Crystal & Symmetry & System & Method & Remark & Result \\
\hline
trimanganese silicide (Mn3Si) & Fm-3m & palladium replacing silicon (PdSi), on 1 of 8 sublattice sites & r2SCAN & - & density of states within about 0.4 eV of the Fermi level 0.820 states/eV per atom; spin polarisation near the Fermi level -41.56 %; net spin moment of the cell 81.01 μB; largest spin moment on one atom 3.602 μB \\
Ga4Al4Se7S & P3m1 & neutral Al vacancy (site 2 of 4), 48-atom cell, from the pure elements & HSE06+D3(BJ) & doubtful: it includes the strain energy of another functional's geometry & formation energy 3.10 eV \\
Mg3Au2In & Pmc21 & neutral indium monovacancy (VIn), 24-atom host supercell & HISS & - & density of states within about 0.4 eV of the Fermi level 0.279 states/eV per atom \\
Pt5InBi & P4/mmm & neutral platinum monovacancy (VPt) (10-fold site), 28-atom host supercell & r2SCAN & - & density of states within about 0.4 eV of the Fermi level 0.371 states/eV per atom \\